When a wurtzite Al₀.₆₇Sc₀.₃₃N(0001) thin-film capacitor with its top and bottom Mo(110) electrodes shorted together (8 cation planes thick, ordered alloy with zigzag chains of the rarer cation, bcc Mo strained to fit the film, abrupt single-domain model, with W in place of the metal of the electrode's first plane at its top interface, polarized away from the top interface) is calculated with r2SCAN+rVV10 (remark: not checked against measurements), the normal component of the electric field within the film (negative if directed against the polarisation) is 2.4 MV/cm. When a Zn atom (bonded to 4 O at 1.91 to 2.02 Å) in amorphous Ga-Zn oxide (Ga:Zn = 1:5) (defect-free, quenched sample 3) is calculated with LAK on r2SCAN geometries (remark: such values missed their lab check; a learned potential made the glass), the QCC C_Q for Zn-67 is 13.5 MHz. When the band of the wag of SiH2 bonded to two Ge (one mode per cell) at the reacting site before the step SiH2* → SiH* + H* (bridging neighbouring atoms of two dimers in one row (Ge and Ge)) on otherwise clean Si(001)-2×1 with a top layer of Ge (2.4 nm² surface cell) is calculated with r2SCAN+rVV10, the harmonic normal-mode frequency is 640 cm⁻¹ and the harmonic frequency of the deuterated isotopologue (D replacing H) is 478 cm⁻¹. When the vacancy-As pair (VTe–AsTe) in zinc-blende cadmium(II) telluride in F4̄3m (ground-state configuration in each charge state) is calculated with HSE06 (remark: not checked against measurements), the relaxation volume for q = +1, EF at the VBM is 17.4 Å³, the relaxation volume (charge state +1, electron reservoir at the CBM) is 31.2 Å³, the min. slope of formation energy vs. (001) biaxial tensile strain across orientational variants of the defect, q = +1, EF = VBM is -32 meV/%, the max. slope of formation energy vs. (001) biaxial tensile strain across orientational variants of the defect, q = +1, EF = VBM is -30 meV/%, the strain sensitivity of the defect formation energy under [110] uniaxial tensile stress, signed minimum over orientations (q = +1, Fermi level at VBM) is -17 meV/% and the formation energy change per unit tensile strain under [110] uniaxial stress, highest value over orientations, q = +1, EF at the valence band maximum is -14 meV/%.